r²SCAN predicts that YRh2PtB (P4/mmm) has an absorption of a small sphere in water (400 to 700 nm) of 12 μm²/μm³ and an absorption of a small sphere in water (700 to 1350 nm) of 2.3 μm²/μm³.
r²SCAN+rVV10 gives La$_4$CSe$_2$S (P2/m) an absorption of a small sphere in water (400 to 700 nm) of 13 μm²/μm³ and an absorption of a small sphere in water (700 to 1350 nm) of 18 μm²/μm³.
r²SCAN+rVV10 gives Ba2RhCuN (P4/mmm) an absorption of a small sphere in water (400 to 700 nm) of 23 μm²/μm³ and an absorption of a small sphere in water (700 to 1350 nm) of 6.0 μm²/μm³.
r²SCAN+rVV10 predicts that La$_6$P$_2$NSe$_3$ (C2/m) has an absorption of a small sphere in water (400 to 700 nm) of 7.4 μm²/μm³ and an absorption of a small sphere in water (700 to 1350 nm) of 23 μm²/μm³.
r²SCAN predicts that Y$_2$NiAl$_4$Ge$_2$ (I4/mmm) has an absorption of a small sphere in water (400 to 700 nm) of 11 μm²/μm³ and an absorption of a small sphere in water (700 to 1350 nm) of 5.3 μm²/μm³.
r²SCAN predicts that Cu$_6$TiMoSe$_8$ (P-42m) has an absorption of a small sphere in water (400 to 700 nm) of 8.8 μm²/μm³ and an absorption of a small sphere in water (700 to 1350 nm) of 4.1 μm²/μm³.
r²SCAN gives VW$_5$Mo$_2$ (I4/mmm) an absorption of a small sphere in water (400 to 700 nm) of 10 μm²/μm³ and an absorption of a small sphere in water (700 to 1350 nm) of 4.2 μm²/μm³.
r²SCAN gives V$_2$RhPt (P4/mmm) an absorption of a small sphere in water (400 to 700 nm) of 8.4 μm²/μm³ and an absorption of a small sphere in water (700 to 1350 nm) of 3.6 μm²/μm³.
r²SCAN gives Ti3CuAl2N (Fd-3m) an absorption of a small sphere in water (400 to 700 nm) of 15 μm²/μm³ and an absorption of a small sphere in water (700 to 1350 nm) of 4.8 μm²/μm³.
r²SCAN+rVV10 gives In$_4$SnBi$_4$ (I4/m) an absorption of a small sphere in water (400 to 700 nm) of 7.6 μm²/μm³ and an absorption of a small sphere in water (700 to 1350 nm) of 1.9 μm²/μm³.
r²SCAN gives Zr$_4$IrAu (P4/mmm) an absorption of a small sphere in water (400 to 700 nm) of 14 μm²/μm³ and an absorption of a small sphere in water (700 to 1350 nm) of 4.4 μm²/μm³.
r²SCAN gives CoNiZn$_2$ (I4/mmm) an absorption of a small sphere in water (400 to 700 nm) of 20 μm²/μm³ and an absorption of a small sphere in water (700 to 1350 nm) of 4.3 μm²/μm³.
r²SCAN predicts that Cu$_5$Ga$_4$ (P-1) has an absorption of a small sphere in water (400 to 700 nm) of 14 μm²/μm³ and an absorption of a small sphere in water (700 to 1350 nm) of 2.1 μm²/μm³.
r²SCAN gives YPt$_3$Zn$_2$ (P6/mmm) an absorption of a small sphere in water (400 to 700 nm) of 19 μm²/μm³ and an absorption of a small sphere in water (700 to 1350 nm) of 4.8 μm²/μm³.
r²SCAN+rVV10 gives Ag$_5$PdTe$_6$ (C2/m) an absorption of a small sphere in water (400 to 700 nm) of 35 μm²/μm³ and an absorption of a small sphere in water (700 to 1350 nm) of 3.4 μm²/μm³.
r²SCAN predicts that La2Zn4Ga3Ge (P-4m2) has an absorption of a small sphere in water (400 to 700 nm) of 12 μm²/μm³ and an absorption of a small sphere in water (700 to 1350 nm) of 5.3 μm²/μm³.